Compound	Case	Theory	Remark	Minimum Hf(molecule)–H(inhibitor) distance [Å]	Height of the precursor Hf atom above the topmost heavy atom of the undisturbed layer [Å]	net Bader charge of the adsorbed molecule [e]
amorphous HfO2 with 6.7 OH per nm²	tetraisopropoxohafnium adsorbed on a full inhibitor layer of aniline (bound by aniline + OH* → C6H6N* + H2O; 4.2 per nm²), 1.19 nm² cell	r2SCAN+rVV10	crowded by its periodic images; one patch of a glass that a learned potential made	3.03	1.1	-0.01
bare W(110) surface	tetrakis(dimethylamido)hafnium adsorbed on a full inhibitor layer of pentanenitrile (bound by BuCN → C5H8N* + ½ H2; 2.7 per nm²), 1.48 nm² periodic slab model	r2SCAN+rVV10	-	3.11	3.1	0.00
bare Cu(111) surface	HfCl4 adsorbed on a full inhibitor layer of benzoic acid (bound by PhCOOH → C7H5O2* + ½ H2; 5.4 per nm²), less one molecule per cell,, 1.48 nm² periodic slab model	r2SCAN+rVV10	-	3.46	3.2	0.01